- Ge-Se-Sb glass (34 at.% Se and 17 at.% Sb, balance Ge): r2SCAN with HSE06's shift (remark: a learned potential made the glass) refractive index (1550 nm) 4.337